Simulation summary

RPBE run on O vacancy near the interface of monoclinic-phase HfO₂(001) on an amorphous SiO₂ layer, 2.2 Å into the amorphous SiO2 from interface 1, total charge 0, reaction: Si-Si + H2O → Si-OH + H-Si (remark: one path at one site in one model; an end point may not be fully relaxed; may include a change elsewhere in the stack; not checked against measurements) finished: E_FS − E_IS = -0.78 eV
rev-vdW-DF2 run on the reaction Al(CH3)2Cl* + TaF5* → Al(CH3)2ClF* + TaF4* on Al-terminated Al3Ta(110) (remark: this method missed its lab check; further bonds break past the saddle) finished: reaction barrier referenced to the separately adsorbed reactants = 0.29 eV
ωB97M(2)//PBE0-D3(BJ) run on gas-phase reaction TiCp(OMe)3 + NH3 → Ti(NH2)(OMe)3 + CpH (remark: not checked against measurements) finished: ΔH(298 K) of reaction = 76.2 kJ mol⁻¹
ωB97X-D3(BJ) run on gaseous NHCl⁻, singlet, anion of: chlorohydridonitrogen finished: ω_1 (harmonic, 3 modes in ascending order) = 567 cm-1, ω_2 (harmonic, 3 modes in ascending order) = 1264 cm-1, ω_3 (harmonic, 3 modes in ascending order) = 3379 cm-1
r2SCAN+rVV10 run on a shorted capacitor of wurtzite GaN (0001) between Zr-ended ZrB2(0001) electrodes, 8 cation planes thick, AlB2-type ZrB2 strained to fit the film, abrupt single-domain model, planes counted from the interface that the polarization points away from (remark: not checked against measurements) finished: out-of-plane polar cation–anion displacement in cation layer 1 = 0.76 Å, out-of-plane polar cation–anion displacement in cation layer 2 = 0.67 Å, out-of-plane polar cation–anion displacement in cation layer 3 = 0.66 Å, out-of-plane polar cation–anion displacement in cation layer 4 = 0.66 Å, out-of-plane polar cation–anion displacement in cation layer 5 = 0.66 Å, out-of-plane polar cation–anion displacement in cation layer 6 = 0.66 Å
harmonic transition-state theory on rev-vdW-DF2 run on decomposition of adsorbed Al(CH₃CH(CH₂)CH₃)2Cl to adsorbed Al(CH₃CH(CH₂)CH₃)2 and adsorbed Cl on Al₃Sc(111) terminated by both Al and Sc (remark: this method missed its lab check on barriers; no saddle, as the path falls straight to the products) finished: log10 of the rate constant of the forward reaction in s⁻¹ at 200 °C = 10.8, log10 of the rate constant of the forward reaction in s⁻¹ at 300 °C = 11.1, log10 of the rate constant of the forward reaction in s⁻¹ at 400 °C = 11.3, base-10 logarithm of the per-site reverse rate constant in s⁻¹ at 300 °C and unit coverages = 9.8, log₁₀ of the surface reaction probability per collision from the gas phase at 300 °C = 0.0
harmonic transition-state theory on optB88-vdW//rev-vdW-DF2 run on reaction Nb(CH3NCH2)(N(CH3)2)* → Nb(N(CH3)2)* + CH3NCH2* on Si-terminated NbSi2(10-12) (remark: the same calculation in rev-vdW-DF2 missed its lab check on barriers; the saddle has no imaginary mode on a rigid slab) finished: log10 of the rate constant of the forward reaction in s⁻¹ at 200 °C = 1.5, log10 of the rate constant of the forward reaction in s⁻¹ at 300 °C = 3.7, log10 of the rate constant of the forward reaction in s⁻¹ at 400 °C = 5.2, base-10 logarithm of the per-site reverse rate constant in s⁻¹ at 300 °C and unit coverages = 4.2
transition-state theory on optB88-vdW//r2SCAN+rVV10 run on a-SiO₂ (4.1 OH/nm²), reaction O-[C3H9Si]* + AlMe3 → O-AlMe2* + [C3H9Si]Me (AlMe3 = trimethylaluminium) at a full inhibitor layer of (dimethylamino)trimethylsilane (bound by SiMe3(NMe2) + H* → SiC3H9* + C2H7N; 2.8 per nm²), less one molecule per cell,, supercell area 1.45 nm², p_gas = 10 Pa (remark: not checked against measurements; one patch of a glass that a learned potential made; the slab has a lower form; with estimated vibrations) finished: log10 of the net rate per site in s⁻¹ at 150 °C, ignoring competing reactions = -16.4, log10 of the net rate per site in s⁻¹ at 250 °C, ignoring competing reactions = -13.7, log10 of the net rate per site in s⁻¹ at 350 °C, ignoring competing reactions = -11.7